Crystal & Space group & Functional & Remark & Result \\
\hline
Cl₃In₂Na & Immm, orthorhombic & DFT-PBEsol & - & ε(0) 25 \\
Ba₂IrSe₆Sr & Fm-3m, cubic & hybrid DFT (HSE06) & doubtful: a missing or small moment may come from starting with too little spin, or none & electronic density of states near the Fermi level (within about 0.2 eV) 1.099 states/eV per atom \\